Computed values

* In$_3$Ir [Pnma, No. 62], structure optimized with r2SCAN, axes chosen so that b > a > c: r2SCAN with spin–orbit coupling + Boltzmann transport with a constant mean free path (remark: the same calculation in r2SCAN missed its lab check) n$_H$(295 K) from the magnitude of the mean Hall coefficient 2.78 ×10²² cm⁻³, Hall mobility μ$_H$ at 295 K per nanometer of mean free path 0.907 cm² V⁻¹ s⁻¹
* InPdY [P$\bar{6}$2m, No. 189], after r2SCAN structural relaxation: PBEsol + Boltzmann transport with a constant mean free path (remark: the same calculation in r2SCAN missed its lab check; may not be converged; so anisotropic that a polycrystal's value can lie far from the mean) n$_H$(295 K) from the magnitude of the mean Hall coefficient 1.96 ×10²² cm⁻³, Hall mobility μ$_H$ at 295 K per nanometer of mean free path 2.04 cm² V⁻¹ s⁻¹
* Ni$_2$TaTe$_3$ [P2$_1$/m, No. 11], relaxed using the r2SCAN functional, b the shortest axis and c the longest: HSE06 + Boltzmann transport with a constant mean free path (remark: the same calculation in r2SCAN missed its lab check; without dispersion, so weakly bound layers or chains may lie too far apart; the mean Hall coefficient's sign depends on the scattering that is assumed; so anisotropic that a polycrystal's value can lie far from the mean; numerically unsure, as it hardly conducts in one direction) n$_H$(295 K) from the magnitude of the mean Hall coefficient 0.685 ×10²² cm⁻³
* AuCu3-type In$_3$Sc, after r2SCAN structural relaxation: r2SCAN with spin–orbit coupling + Boltzmann transport with a constant mean free path (remark: the same calculation in r2SCAN missed its lab check) n$_H$(295 K) from the magnitude of the mean Hall coefficient 4.03 ×10²² cm⁻³, Hall mobility μ$_H$ at 295 K per nanometer of mean free path 1.38 cm² V⁻¹ s⁻¹
* Ca$_2$Ge$_2$Ni$_3$ [Pmma, No. 51], relaxed using the r2SCAN functional, b the shortest axis and a the longest: r2SCAN with spin–orbit coupling + Boltzmann transport with a constant mean free path (remark: the same calculation in r2SCAN missed its lab check; so anisotropic that a polycrystal's value can lie far from the mean) n$_H$(295 K) from the magnitude of the mean Hall coefficient 2.93 ×10²² cm⁻³, Hall mobility μ$_H$ at 295 K per nanometer of mean free path 1.05 cm² V⁻¹ s⁻¹
* Nb5Pd4As4 [I4/m], r2SCAN structure: PBEsol + Boltzmann transport with a constant mean free path (remark: the same calculation in r2SCAN missed its lab check) n$_H$(295 K) from the magnitude of the mean Hall coefficient 2.26 ×10²² cm⁻³, Hall mobility μ$_H$ at 295 K per nanometer of mean free path 1.09 cm² V⁻¹ s⁻¹
* YPd2Si [Pnma], r2SCAN structure, axes c < b < a: HSE06 + Boltzmann transport with a constant mean free path (remark: the same calculation in r2SCAN missed its lab check; so anisotropic that a polycrystal's value can lie far from the mean) n$_H$(295 K) from the magnitude of the mean Hall coefficient 2.06 ×10²² cm⁻³, Hall mobility μ$_H$ at 295 K per nanometer of mean free path 0.973 cm² V⁻¹ s⁻¹
* L12 Au$_3$Cu, after r2SCAN structural relaxation: r2SCAN with spin–orbit coupling + Boltzmann transport with a constant mean free path (remark: the same calculation in r2SCAN missed its lab check) n$_H$(295 K) from the magnitude of the mean Hall coefficient 8.39 ×10²² cm⁻³, Hall mobility μ$_H$ at 295 K per nanometer of mean free path 0.673 cm² V⁻¹ s⁻¹
* Ca$_2$InN [Cmcm, No. 63], r2SCAN-relaxed structure, a < c < b: r2SCAN + Boltzmann transport with a constant mean free path (remark: this method missed its lab check; so anisotropic that a polycrystal's value can lie far from the mean; numerically unsure, as it hardly conducts in one direction) n$_H$(295 K) from the magnitude of the mean Hall coefficient 0.636 ×10²² cm⁻³
* Ni3Sn-type AlLa$_3$, after r2SCAN structural relaxation: LAK + Boltzmann transport with a constant mean free path (remark: the same calculation in r2SCAN missed its lab check) n$_H$(295 K) from the magnitude of the mean Hall coefficient 7.09 ×10²² cm⁻³, Hall mobility μ$_H$ at 295 K per nanometer of mean free path 0.587 cm² V⁻¹ s⁻¹
* L21 AlHfPd$_2$, after r2SCAN structural relaxation: PBEsol + Boltzmann transport with a constant mean free path (remark: the same calculation in r2SCAN missed its lab check; the lattice has imaginary phonons at 295 K in one or more functionals) n$_H$(295 K) from the magnitude of the mean Hall coefficient 45.4 ×10²² cm⁻³, Hall mobility μ$_H$ at 295 K per nanometer of mean free path 0.125 cm² V⁻¹ s⁻¹
* B$_2$CLaRh$_2$ [I4/mmm, No. 139], after r2SCAN structural relaxation: PBEsol + Boltzmann transport with a constant mean free path (remark: the same calculation in r2SCAN missed its lab check) n$_H$(295 K) from the magnitude of the mean Hall coefficient 2.87 ×10²² cm⁻³, Hall mobility μ$_H$ at 295 K per nanometer of mean free path 1.58 cm² V⁻¹ s⁻¹